Task: estimate the r2SCAN result for CoNb$_{4}$C$_{2}$S$_{4}$ (space group P2/m, no. 10).
Answer: ρλ figure of merit along the worst transport axis 113 ×10⁻¹⁶ Ω m²

Task: estimate the r2SCAN result for Sr$_{2}$Cu$_{2}$Si (space group C2/c, no. 15).
Answer: ρλ figure of merit along the worst transport axis 95.1 ×10⁻¹⁶ Ω m²

Task: estimate the r2SCAN result for Zr2AuGa2 (space group P4/mbm).
Answer: ρλ figure of merit along the worst transport axis 61.6 ×10⁻¹⁶ Ω m²

Q: What does r2SCAN give for Ca$_{2}$PdSn$_{6}$ (space group Amm2, no. 38)?
A: The ρλ figure of merit along the worst transport axis is 66.3 ×10⁻¹⁶ Ω m².

Task: estimate the r2SCAN result for ScHfCu$_{10}$ (space group Pmmm, no. 47).
Answer: ρλ figure of merit along the worst transport axis 12.5 ×10⁻¹⁶ Ω m²

Q: What does r2SCAN give for YRhCu (space group P-6m2, no. 187)?
A: The ρλ figure of merit along the worst transport axis is 19.2 ×10⁻¹⁶ Ω m².

Task: estimate the r2SCAN result for Mg$_{4}$PtAg (space group C2/m, no. 12).
Answer: ρλ figure of merit along the worst transport axis 15.0 ×10⁻¹⁶ Ω m²

Task: estimate the r2SCAN result for Mn2CuZn6 (space group P6/mmm).
Answer: ρλ figure of merit along the worst transport axis 19.8 ×10⁻¹⁶ Ω m²

Q: What does r2SCAN give for ScCrC$_{2}$ (space group P6$_{3}$/mmc, no. 194)?
A: The ρλ figure of merit along the worst transport axis is 24.0 ×10⁻¹⁶ Ω m².

Q: What does r2SCAN give for AgAu$_{5}$ (space group P-62m, no. 189)?
A: The ρλ figure of merit along the worst transport axis is 9.90 ×10⁻¹⁶ Ω m².

Q: What does r2SCAN+rVV10 give for Y6VBi2 (space group P-62m)?
A: The ρλ figure of merit along the worst transport axis is 81.5 ×10⁻¹⁶ Ω m² and the current spin polarization is -37 %.

Task: estimate the r2SCAN result for Ca$_{2}$Pd$_{6}$BiSb (space group C2/m, no. 12).
Answer: ρλ figure of merit along the worst transport axis 44.8 ×10⁻¹⁶ Ω m²